Computed values

Task: estimate the PBEsol at r2SCAN's lattice result for the fluorine-oxygen pair (F_i–O_i) in zinc-blende GeSi in F-43m, no. 216 (alloy with long-range order, defect charge -1, defect symmetry Cs) (remark: the defect has a further local mode, which wasn't calculated).
Answer: bond length O-Si (at the defect, 64-site cell, one k-point) 1.642 Å and bond length F-Si (at the defect, 64-site cell, one k-point) 1.805 Å

Q: What does DD-PBE0 give for N on O's site in amorphous In-Ga-Zn oxide (In:Ga:Zn = 2:3:1) (at an O site originally bonded to Ga at 1.87 Å, In at 2.12 Å, In at 2.14 Å, Fermi level at the conduction band minimum, against ½N2 and ½O2) (remark: a learned potential made the glass; not checked against measurements, and a related check on crystals missed; one site in one model)?
A: The formation energy (charge +1) is 5.72 eV and the formation energy (charge -1) is 3.43 eV.

Task: estimate the HSE06 on r2SCAN geometries result for an O atom (bonded to 1 In, 1 Ga and 1 Zn; 2.72 Å from the defect) at interstitial H (charge -1; as a hydroxyl; nearest metals Ga at 2.3 Å, In at 2.4 Å, In at 2.4 Å, Zn at 2.5 Å and Ga at 2.5 Å) in In-Ga-Zn oxide (amorphous, 2:2:1 metal atomic ratio) (remark: such values missed their lab check; a learned potential made the glass; it may ionize in a larger cell; metals trap two of the electrons, and in HSE06 such forms are almost never as stable as charge +1; the sign means little, as η is near 1).
Answer: quadrupole coupling C_Q of ¹⁷O 3.21 MHz

Task: estimate the HSE06 ΔSCF on r2SCAN+rVV10 geometries result for a C atom (in C6H18HfN3; bonded to 3 H and N; one of 6 alike) of the adsorbed product of the step Hf(NMe2)4 → Hf(NMe2)3* + NMe2* on bare GaN(10-10) (coverage 1.01 per nm²) (remark: not checked against measurements; the product may have lower forms).
Answer: core-level C 1s binding-energy shift (relative to C bonded to 3 H and N in gaseous Hf(NMe2)4) 0.34 eV

Task: estimate the r2SCAN+rVV10 result for polar orthorhombic (Pca21) Hf0.5Zr0.5O2 with Sc on 6.25% of the cation sites and compensating vacancies on 1.56% of the O sites ((001) film at -2% biaxial strain, one quasi-random Hf15Zr15Sc2O63 cell).
Answer: mean Bader charge of Sc 2.11 e, mean Bader charge of Hf 2.72 e, mean Bader charge of Zr 2.68 e and mean Bader charge of O -1.35 e

Task: estimate the rev-vdW-DF2 result for the elementary step CH3CH2C(O)CHCHC* + O* → CH3CHC(O)CHCHC* + OH* on Rh(211) (remark: this method missed its lab check).
Answer: activation barrier from the separately adsorbed reactants 1.05 eV

Q: What does PBEsol + Boltzmann transport with a constant relaxation time give for Ni2HfGa in Fm-3m (r2SCAN structure) (remark: the same calculation in r2SCAN missed its lab check on Hall coefficients for a constant mean free path; the mean Hall coefficient's sign depends on the scattering that is assumed)?
A: The ordinary weak-field Hall coefficient at 295 K (negative if electron-like) is 0.424 ×10⁻¹⁰ m³/C.

Task: estimate the DFT-HSE06 result for the nitrogen interstitial in diamond cubic Si (lowest-energy structure taken separately for each charge).
Answer: lowest principal value of the elastic dipole (positive if it expands the crystal) (charge 0) -9.0 eV, middle principal value of the elastic dipole (positive if it expands the crystal) (charge 0) 4.2 eV and highest principal value of the elastic dipole (positive if it expands the crystal) (charge 0) 12.8 eV

Task: estimate the scalar-relativistic CCSD(T) result for an isolated pair of neutral Zr and Sb atoms (lowest electronic state found, relative to the separate atoms) (remark: not checked against measurements).
Answer: interaction energy (1.5 Å apart) 34.70 eV, interaction energy (1.6 Å apart) 23.56 eV, interaction energy (2 Å apart) 2.209 eV, interaction energy (2.2 Å apart) -0.995 eV and interaction energy (2.4 Å apart) -2.335 eV

Task: estimate the ωB97M-V//ωB97X-D3(BJ) result for gaseous c-C4F6 (name: hexafluorocyclobutene).
Answer: C 2p share of the orbital emptied by vertical ionization 59 %, F 2p share of the orbital emptied by vertical ionization 33 %, share of the orbital emptied by vertical ionization that lies outside the free atoms' occupied shells 7 % and root-mean-square radius of the orbital emptied by vertical ionization 1.5 Å

Q: What does DD-r2SCAN give for the boron-nitrogen pair (B_Al–N_i) in wurtzite AlN (lowest-energy structure taken separately for each charge) (remark: not checked against measurements)?
A: The relaxation volume (charge -1, Fermi level at the valence band top) is 0.6 Å³, the relaxation volume (charge -1, Fermi level at the conduction band bottom) is -6.4 Å³, the slope of the formation energy with tensile biaxial strain in the (001) plane (charge -1, Fermi level at the valence band top) is -142 meV/%, the slope of the formation energy with tensile strain under uniaxial stress along [100] (charge -1, Fermi level at the valence band top, minimum over orientations) is -98 meV/% and the slope of the formation energy with tensile strain under uniaxial stress along [100] (charge -1, Fermi level at the valence band top, maximum over orientations) is 44 meV/%.

Task: estimate the ωB97M(2)//PBE0-D3(BJ) result for the gas-phase reaction [VCl4]2 → 2 VCl4 (remark: not checked against measurements; a ground state's spin is unsure; the dimer is a loose pair).
Answer: dissociation enthalpy at 298 K 11.5 kJ/mol

Q: What does PBEsol with a finer k-mesh on r2SCAN+rVV10 geometries give for a tetragonal P4mm PbTiO3(001) ferroelectric capacitor with Pt(001) electrodes under short-circuit boundary conditions (17 cation layers, PbO-terminated, -1% biaxial strain, fcc Pt strained to match the film, abrupt interfaces, single domain) (remark: the same calculation in r2SCAN+rVV10 missed its lab check; includes any change in the interface's bonding)?
A: The change in the electron barrier on polarization switching (pointing away from the electrode minus toward it) is 0.40 eV.

Q: What does harmonic transition-state theory on rev-vdW-DF2 give for CN(ads) → C(ads) + N(ads) over Si-terminated NbSi2 (10-12) (remark: this method missed its lab check on barriers; the surface itself rearranges; a much lower path may exist)?
A: The log10 of the forward rate constant in s⁻¹ (200 °C) is -2.0, the log10 of the forward rate constant in s⁻¹ (300 °C) is 0.6, the log10 of the forward rate constant in s⁻¹ (400 °C) is 2.5 and the log10 of the backward rate constant in s⁻¹ (300 °C, per site at unit coverages) is -3.6.

Task: estimate the ωB97M-V//ωB97X-D3(BJ) result for the gas-phase electron-impact dissociative ionization HfH2Cl2 + e⁻ → Cl⁺ + HfH2Cl + 2e⁻ (remark: not checked against measurements).
Answer: thermochemical threshold energy at 0 K 18.52 eV

Q: What does DFT-r2SCAN give for an iridium atom occupying a gallium lattice site in GaInO4Zn in P2/m, no. 10 (cation-ordered cell, M = 0 μB at charge +2, M = 1 μB at charge +1) (remark: this method missed its lab check)?
A: The transition level above valence band (+2/+1) is 0.56 eV and the transition level below conduction band (+2/+1) is 1.23 eV.

Q: What does ωB97M-V without VV10//ωB97X-D3(BJ) give for gaseous SeH(NEtMe) (name: (ethylmethylamido)hydridoselenium)?
A: The dipole moment is 1.33 D.

Q: What does transition-state theory on optB88-vdW//r2SCAN+rVV10 give for Si2Cl6 adsorbed on a full inhibitor layer of butanethiol (bound by BuSH → C4H9S* + ½ H2; 6.1 per nm²) on pristine Cu(111) (1.48 nm² supercell) (remark: not checked against measurements; with estimated vibrations)?
A: The log10 of the rate constant of molecular desorption in s⁻¹ (250 °C) is 12.9.

Task: estimate the harmonic transition-state theory on RPBE//rev-vdW-DF2 result for the reaction Ru(cymene)(chd)* → Ru(cyclo[CH2CHCHCHCHCH])(cymene)* + H* on Ru(0001) precovered with 5.7 NH per nm² (1.59 nm² cell, chd: 1,3-cyclohexadiene, cymene: p-cymene) (remark: any barrier to entering the layer is left out; may be too fast, as any rise to the separated fragments isn't counted).
Answer: log10 of the reaction probability per collision from the gas (300 °C, if the layer doesn't block it) -20.8

Q: What does LC-ωPBE-D3(BJ)/SMD//B3LYP-D4 give for the aqueous cleavage of the Si-Cl bond of Si(OSiH3)2(OH)-Cl (a cluster model of SiO2 with leftover Cl) by HF (3 further explicit waters, etchant at 1 mol/L, associative path) (remark: this method missed its lab check; in ωB97M-V/SMD it lies below a neighboring minimum, so is no barrier from that side)?
A: The Gibbs energy of the second transition state relative to the separated reactants (Si-Cl breaks, 25 °C) is 29.1 kJ/mol.

Task: estimate the ωB97M(2) with measured sublimation enthalpies and rev-vdW-DF2's formation energy of the solid result for the reaction 3 RhCp(CO)2(g) + 2 Si2H6(g) → Rh3Si4(s) + 3 CpH(g) + 6 CO(g) + 9/2 H2(g) (remark: the same calculation in ωB97M-V missed its lab check).
Answer: reaction enthalpy at 298 K -2.94 eV

Q: What does r2SCAN with HSE06 band edges give for interstitial P in wurtzite BeO in P63mc (in the growth that favours it most, with chemical potentials relative to the elements of 0 eV for P) (remark: a lower state may be missing; an unsure finite-size correction; not checked against measurements)?
A: The formation energy with Fermi level at valence band top (charge +4) is -2.79 eV and the formation energy with Fermi level at valence band top (charge +2) is 3.42 eV.

Task: estimate the B2GP-PLYP-D3(BJ)//ωB97X-D3(BJ) result for the gas-phase dissociative electron attachment e⁻ + ZnMe(StBu) → ZnMe⁻ + StBu (remark: not checked against measurements).
Answer: thermochemical threshold energy at 0 K 2.70 eV

Q: What does ωB97M-V//PBE0-D3(BJ) give for the gas-phase reaction TaF3(OH)2 → TaF2(OH)2 + F?
A: The bond dissociation enthalpy at 298 K is 582.9 kJ/mol, the Gibbs energy of reaction at 298 K and 1 bar is 541 kJ/mol, the Gibbs energy of reaction at 500 K and 1 bar is 512 kJ/mol and the Gibbs energy of reaction at 700 K and 1 bar is 482 kJ/mol.

Task: estimate the RPBE ΔSCF on r2SCAN+rVV10 geometries result for a C atom (in C8H13Pt; bonded to 3 H and Pt, and to W of the surface) of reacted Pt(MeCp)Me3 (split into C8H13Pt (on W) and CH3 (on W)) on bare W(110) surface (θ = 0.88 nm⁻²) (remark: its lab check passed, but had no case like this; other products may be lower).
Answer: core-level C 1s binding energy (from the Fermi level, calibrated to one measured line) 283.94 eV

Q: What does RPBE//r2SCAN+rVV10 give for the reaction Hf(acac)2* + 2 F* → Hf vacancy + HfF2(acac)2(g) at a top Hf atom (originally bonded to 6 F) on HfF4 in the amorphous phase (1.39 nm² surface cell) (remark: not checked against measurements; a state may be metastable; one site of one small amorphous model)?
A: The desorption energy of the etch product is -0.21 eV.

Q: What does r2SCAN+rVV10 give for the reaction O-H* + O-Mg(C5H5)* → (O)2Mg* + CpH (later ligand exchange; following O-H* + MgCp2 → O-Mg(C5H5)* + CpH; the grafted Mg is bonded to one O and two OH of the surface) on OH-terminated α-Al2O3(0001) with a bridging-OH coverage of 15.3 per nm² (1.37 nm² surface cell)?
A: The Bader charge of the reacting O atom at the transition state is -1.61 e, the Bader charge of the reacting H atom at the transition state is 0.33 e and the Bader charge of the reacting Mg atom at the transition state is 1.74 e.

Q: What does PBEsol on r2SCAN+rVV10 geometries give for rutile TiO2 with 1 Ti replaced by Sn in a supercell of 8 formula units ((110) film coherently strained to MoO2, space group Cm, axes of the ideal rutile cell with a ≤ b) (remark: not checked against measurements)?
A: The mean Born effective charge of O along a is -2.63 e, the mean Born effective charge of O along b is -2.63 e and the mean Born effective charge of O along c is -3.42 e.

Task: estimate the r2SCAN+rVV10 result for SiMe2(NMe2)2 adsorbed on bare bixbyite In2O3(111) (intact molecule, surface coverage 0.56 nm^-2) (remark: not checked against measurements).
Answer: adsorption energy (negative if bound) -1.86 eV

Q: What does r2SCAN+rVV10 give for vacancy-compensated Sr-doped Pca2₁ ZrO2, Sr on 3.12% of cation sites and vacancies on 1.56% of O sites (film orientation (111), 0% biaxial strain, Zr31SrO63 simulation cell, one quasi-random structure)?
A: The mean Born effective charge of Sr is 2.65 e, the mean Born effective charge of Zr is 5.35 e and the mean Born effective charge of O is -2.67 e.

Task: estimate the LAK on r2SCAN geometries result for an In atom (bonded to 5 O; 3.45 Å from the defect) at interstitial H (charge -1; as H on metal; nearest metals In at 1.7 Å, Ga at 2.9 Å, In at 3.0 Å, In at 3.4 Å and In at 3.4 Å) in In-Ga-Zn oxide (amorphous, 3:1:2 metal atomic ratio) (remark: such values missed their lab check, which had only other elements; a learned potential made the glass; usually not the lowest form at this charge).
Answer: quadrupole coupling C_Q of ¹¹⁵In -140 MHz

Q: What does detailed balance with unit sticking on r2SCAN+rVV10//rev-vdW-DF2 give for HCl adsorbed on Al-terminated θ-CuAl2(001) (remark: the same calculation in rev-vdW-DF2 missed its lab check on binding energies; some starts fell apart, so it may be short-lived)?
A: The log10 of the desorption rate constant in s⁻¹ (200 °C) is 12.0, the log10 of the desorption rate constant in s⁻¹ (300 °C) is 12.3 and the log10 of the desorption rate constant in s⁻¹ (400 °C) is 12.5.